Calculated properties

Calculations on Fe₂Ni₃Si₃ (No. 63) with r2SCAN yield a largest atomic moment of 2.34 μB, a magnetisation of 0.00 T, a size of the spin polarisation at Fermi level of 0.00 % and a lead of parallel spins over the best other order of -55 meV per magnetic atom.